crystal & space group & system & theory & remark & result \\
\hline
sinoite (disilicon dinitride oxide) & - & Al$_{Si}$–O$_{N}$ pair, charge -1, spin 1/2, about C1 symmetry, nucleus: Al with 2 O at 1.71 to 1.74 Å and 2 N at 1.83 to 1.84 Å, part of the defect, 3.65 Å from the atom with the most spin & DD-PBE0 on HSE06 geometries & this charge is never the stable one; the sign means little, as η is near 1 & ²⁷Al quadrupolar coupling constant -2.93 MHz \\
α-aluminum(III) oxide & R$\bar{3}$c, no. 167 & Ru$_{Al}$ center, charge 0, spin 1/2, about C3 symmetry, nucleus: Al with 6 O at 1.85 to 1.99 Å, 3.54 Å from the atom with the most spin, mean of 3 alike & HSE06 hybrid DFT & the isotropic part lacks core polarization & ²⁷Al isotropic hyperfine coupling constant 2.86 MHz; axial part b of the aluminum-27 hyperfine interaction (A∥ = A$_{iso}$ + 2b) 0.68 MHz \\
acetylacetonate transfer from adsorbed Zn(acac) to the Pt(111) surface to leave a bare Zn adatom & - & acac: acetylacetonate & r2SCAN+rVV10//rev-vdW-DF2 & this method puts whole depositions too far uphill & reaction energy with each species adsorbed separately 0.86 eV \\
F adsorbed on Mo(100) & - & 1.3 F atoms/nm², most stable site & RPBE on rescaled rev-vdW-DF2 geometries & the same calculation in rev-vdW-DF2 missed its lab check on pure metals & adsorption energy of F from gaseous HF with release of ½ H$_{2}$(g), negative for exothermic adsorption -1.43 eV \\